At the HSE06 level, MgPb3S2Se2 [#166] (remark: doubtful: it includes the strain energy of another functional's geometry) shows a formation energy from the elements of -0.8 eV/atom.